Simulation summary

hybrid DFT (HSE06) gives Ni on Be's site in wurtzite BeO (space group P63mc) (remark: less sure for a partly filled d or f shell; the host's gap may be too narrow; this method missed its lab check) a (0/+) charge transition level above the VBM of 1.99 eV, a (0/+) charge transition level below the CBM of 7.57 eV, a (−/0) charge transition level above the VBM of 5.63 eV, a (−/0) charge transition level below the CBM of 3.93 eV, a (2−/−) charge transition level above the VBM of 8.23 eV and a (2−/−) charge transition level below the CBM of 1.34 eV.
DFT (r2SCAN) predicts that N on O's site in amorphous In-Ga-Zn oxide (In:Ga:Zn = 5:1:6) (at an O site originally bonded to Ga at 1.82 Å, Zn at 1.85 Å, In at 2.06 Å) (remark: a learned potential made the glass; not checked against measurements, and a related check on crystals missed; one site in one model) has a (−/+) charge transition level above the VBM of 0.61 eV.
r2SCAN with HSE06 band edges predicts that Ti substituting for Mg (TiMg) in cubic ordered Mg0.125Zn0.875Se (space group F-43m, no. 216) (an ordered alloy) (remark: less sure for a partly filled d or f shell; the host's gap may be too narrow; this method missed its lab check) has a (+/2+) charge transition level above the VBM of 0.79 eV, a (+/2+) charge transition level below the CBM of 1.70 eV, a (0/+) charge transition level above the VBM of 1.64 eV and a (0/+) charge transition level below the CBM of 0.86 eV.
r2SCAN+rVV10 gives a vacancy of B beside a vacancy of N in free-standing monolayer h-BN (remark: an unsure charge correction; such values missed their lab check) a (2−/−) charge transition level above the VBM of 5.85 eV and a defect level ε(-1/-2) with respect to the vacuum level of -0.19 eV.
G0W0@r2SCAN + r2SCAN relaxation energies predicts that interstitial As in zinc-blende CdS (space group F-43m) (remark: a lower state may be missing; the guest may have taken a host atom's site; an unsure finite-size correction; a charge may not be stable; not converged with the cell's size; not checked against measurements) has a (2+/3+) charge transition level above the VBM of 0.77 eV.
G0W0@r2SCAN + r2SCAN relaxation energies predicts that Se substituting for N (SeN) in sinoite (Si2ON2) (remark: an unsure finite-size correction; the host's gap may be too narrow; the carriers probably lie mostly on the host's atoms; not converged with the cell's size; not checked against measurements) has a (3−/−) charge transition level above the VBM of 6.41 eV.
DD-r2SCAN gives a vacant Al site (VAl) in w-AlN (in its lowest form at each charge) (remark: not checked against measurements) a (3−/2−) charge transition level above the VBM of 3.45 eV, a pressure coefficient of the (-2/-3) transition level relative to the valence band maximum of 8 meV/GPa and a d(EC − ET)/dp, -2/-3 level of 35 meV/GPa.
hybrid DFT (HSE06) predicts that Sr substituting for Ga (SrGa) in hexagonal GaN (remark: the host's gap may be too narrow; not checked against measurements) has a (0/+) charge transition level above the VBM of 0.26 eV, a (0/+) charge transition level below the CBM of 2.95 eV, a (−/0) charge transition level above the VBM of 0.69 eV and a (−/0) charge transition level below the CBM of 2.53 eV.
G0W0@r2SCAN + r2SCAN relaxation energies predicts that Au substituting for Ti (AuTi) in anatase TiO2 (space group I4_1/amd, no. 141) (remark: spin-orbit coupling matters here, and is left out; less sure for a partly filled d or f shell; the host's gap is unsure; not converged with the cell's size; not checked against measurements) has a (3−/−) charge transition level above the VBM of 2.45 eV.
r2SCAN+rVV10 with HSE06 band edges predicts that Ge substituting for S (GeS) in 1T-HfS2 (space group P-3m1, no. 164) (remark: a charge may not be stable) has a (−/0) charge transition level above the VBM of 1.36 eV, a (−/0) charge transition level below the CBM of 0.49 eV, a (2−/−) charge transition level above the VBM of 1.56 eV and a (2−/−) charge transition level below the CBM of 0.29 eV.
hybrid DFT (HSE06) predicts that Cr substituting for Al (CrAl) in cubic AlSb (remark: spin-orbit coupling matters here, and is left out; less sure for a partly filled d or f shell; a charge may not be stable; this method missed its lab check) has a (0/+) charge transition level above the VBM of 0.04 eV and a (0/+) charge transition level below the CBM of 1.72 eV.
DD-RSH-CAM gives Pd at an interstitial site (Pd(i)) in ZB InAs (remark: a lower state may be missing; spin-orbit coupling matters here, and is left out; less sure for a partly filled d or f shell; a charge may not be stable; this method missed its lab check) a (0/+) charge transition level above the VBM of 0.08 eV and a (0/+) charge transition level below the CBM of 0.45 eV.